Computed values

According to optB88-vdW, WSiC2 (space group R3m) (remark: doubtful: it includes the strain energy of another functional's geometry) has a formation enthalpy of 0.16 eV atom⁻¹. According to vdW-DF2, the (110) Cs2RbScF6 surface (space group Fm-3m) (film thickness 13.2 Å) (remark: doubtful: it includes the strain energy of another functional's geometry) has a surface energy γ of 0.38 J/m2. At the SevenNet-l3i5 (machine-learned potential) level, a neutral In-on-P antisite defect (In_P) (site 4 of 4) in In7P4As2Sb (space group Cm) (42-atom cell, μi = μi(pure element)) shows an energy of formation of 1.44 eV. At the r²SCAN level, Au4InSb3 (space group Cm) (remark: doubtful: it includes the strain energy of another functional's geometry) shows a formation enthalpy of -0.05 eV atom⁻¹. According to mTASK, the (110) BaHfWN4 surface (space group P21/m) (film thickness 7.9 Å) has an electron affinity χ of 0.49 eV. At the vdW-DF-cx level, a (010) film of SrNiF4 (about 7 Å thick (on the ordered crystal's own axes), with H for the outermost F) shows a total magnetic moment per atom of 0.33 μ_B/atom. At the r2SCAN+rVV10 level, Na substituting for vanadium (Na_V) in A15 V3Pd (space group Pm-3n) (1 out of 24) shows an energy of substitution of 2.91 eV. According to BEEF-vdW, a neutral Ga vacancy (next to 2 As and 2 Sb) in Ga6PAs2Sb3 (space group Cm) (36-atom cell) (remark: doubtful) has a total spin magnetic moment of the cell of 0.006 μ_B and a maximum site-projected spin moment of 0.000 μ_B.